Calculated properties

According to WC, HgSbAsO6 (P312) (remark: doubtful: it includes the strain energy of another functional's geometry) has a mixing energy relative to HgAs2O6 and HgSb2O6 in the P-31m structure of 13.03 meV atom⁻¹.